formula; symmetry; system; method; Seebeck coefficient at 900 K (doping 1e+18 per cm³) [μV/K]; Seebeck coefficient at 900 K (doping 1e+19 per cm³) [μV/K]; Seebeck coefficient at 900 K (doping 1e+20 per cm³) [μV/K]; Seebeck coefficient at 900 K (doping 1e+21 per cm³) [μV/K]
CsC4O3N2H4I; P-1; holes; HSE06 + spin-orbit coupling; 755; 556; 358; 157
BaH2; P63/mmc; holes; r2SCAN + spin-orbit coupling; 579; 382; 193; 75
VAg₃SeS₃; R3m; valence-band holes; HSE06 + spin-orbit coupling; 724; 526; 330; 147
double perovskite NbCoSr₂O₆; Fm3̄m; free carriers (electrons); r2SCAN+U + spin-orbit coupling; -754; -556; -358; -162